{"formula": "Ba5Mg19Ge12", "sg": "P-62m", "xc": "r²SCAN", "incompressibility [GPa]": 49}
{"formula": "Al47PbSi16", "sg": "I4/mmm", "xc": "GGA-PBEsol", "incompressibility [GPa]": 81}
{"formula": "La2Ru2Sn", "sg": "C2/c", "xc": "r²SCAN", "incompressibility [GPa]": 89}
{"formula": "Sc5GeS4", "sg": "I4/m", "xc": "r²SCAN", "incompressibility [GPa]": 98}
{"formula": "ZnVO3F", "sg": "C2/m", "xc": "r²SCAN+rVV10", "incompressibility [GPa]": 69}
{"formula": "Li2GeSe3", "sg": "P21/c", "xc": "r²SCAN+rVV10", "incompressibility [GPa]": 25}
{"formula": "Zn3ScN3", "sg": "P63/mmc", "xc": "r²SCAN", "incompressibility [GPa]": 170}
{"formula": "Mg3Se2S", "sg": "C2", "xc": "r²SCAN+rVV10", "incompressibility [GPa]": 54}
{"formula": "CdZnGaAsS2", "sg": "P3m1", "xc": "r²SCAN", "incompressibility [GPa]": 69}
{"formula": "Pd2GaSn3", "sg": "R-3m", "xc": "r²SCAN", "incompressibility [GPa]": 93}
{"formula": "Co7Si18", "sg": "C2/m", "xc": "r²SCAN", "incompressibility [GPa]": 170}
{"formula": "Co2Ni8Pt5", "sg": "C2/m", "xc": "r²SCAN", "incompressibility [GPa]": 208}
{"formula": "TlHo3(AsO4)4", "sg": "P-4m2", "xc": "r²SCAN+rVV10", "incompressibility [GPa]": 147}
{"formula": "alpha-CsCl", "sg": "Pm-3m", "xc": "r²SCAN+rVV10", "incompressibility [GPa]": 21, "expt.": "bulk modulus 17.1 GPa (piston volume)"}
{"formula": "Zr19N20", "sg": "I4/m", "xc": "r²SCAN", "incompressibility [GPa]": 251}
{"formula": "Zr4TaC5", "sg": "I4/m", "xc": "r²SCAN", "incompressibility [GPa]": 252}